First-principles data

- Ca2ZrO4 [Pbam]: r²SCAN E_f -3.49 eV/atom
- half-Heusler YPdSb [F-43m]: r²SCAN shear elastic modulus 48 GPa, Young's modulus E 123 GPa
- MgBa₂H₆ [P-3m1, #164]: r²SCAN cell volume per atom 14.1 Å³ per atom
- Sr2ScGaO5 [Ima2]: HSE06 theoretical minimum vertical gap between the valence and conduction bands 4.51 eV
- chalcopyrite MgSnAs2 [I-42d]: r2SCAN+rVV10 E_f -0.40 eV/atom
- Co₅BaP₃ [Cmcm, #63]: r²SCAN bulk modulus B 153 GPa
- (102) AlHo₃C₃ surface [Pmma, #51]: r²SCAN γ_surf 1.64 J m⁻²
- NiHf₂As [P2₁/m, #11]: r²SCAN E_f -0.86 eV/atom
- Co₅TiSc₄ [P4/mmm, #123]: r²SCAN magnetization M 0.17 μ_B/atom
- MgCaSrP₂ [Cmc2₁, #36]: diffusion Monte Carlo on cohesion (with LDA's fixed nodes, against r2SCAN) cohesive energy correction ΔE_coh from diffusion quantum Monte Carlo -0.17 eV/atom
- Zn₂SrN₂ [P-3m1, #164]: HSEsol cell volume per atom 13.0 Å³ per atom
- RbO₂ [Immm, #71]: r2SCAN, under hydrostatic pressure B (hydrostatic compression) 23.3 GPa